First-principles data

Si2P4O3F2 in P-1 by r2SCAN+rVV10 -> calculated Kane energy E$_{P}$ of the lowest direct interband transition 1.74 eV
tetragonal HfH in P4/nmm by DFT-r2SCAN -> calculated density 11.95 g/cc, cohesive energy per atom 4.74 eV per atom, N(E$_{F}$) 0.49 per eV per atom